DFT results

* BaSr7Fe8O24 (Pm-3m): r2SCAN+U formation energy -2.23 eV per atom
* TaMo (Cmmm): r2SCAN formation energy -0.10 eV per atom
* Ag2GaTeSe4 (P1): r2SCAN+rVV10 formation energy -0.18 eV per atom
* Co2S3 (P2_1/m): r2SCAN formation energy -0.46 eV per atom; vs experiment: Co2S3 (phase not stated): formation enthalpy = -51 kcal/mol (298 K)
* In2Te3 (P-3m1): r2SCAN+rVV10 formation energy -0.36 eV per atom; vs experiment: In2Te3 (β, F-43m): formation enthalpy = -199 kJ/mol
* Tl2AgBaBr5 (Cmc2_1): r2SCAN+rVV10 formation energy -1.34 eV per atom
* Mg6Ni5Cu (Cmmm): r2SCAN formation energy -0.08 eV per atom
* TlGeF5 (C2/c): r2SCAN formation energy -2.51 eV per atom